{"formula": "KGeBS4", "sg": "P21", "xc": "r²SCAN", "per-atom electron population of the occupied K(3p) states": 6.0, "potassium 3p band centre (filled states only, valence band top at zero) [eV]": -13.10, "per-atom electron population of the occupied Ge(4s) states": 1.2, "germanium 4s band centre (filled states only, valence band top at zero) [eV]": -10.03, "per-atom electron population of the occupied Ge(4p) states": 2.2, "per-atom electron population of the occupied B(2p) states": 2.3}
{"formula": "GaPdPr", "sg": "Pnma", "xc": "r²SCAN", "per-atom electron population of the occupied Ga(4p) states": 2.1, "centroid of the occupied Ga 4p PDOS (E_F = 0) [eV]": -2.28}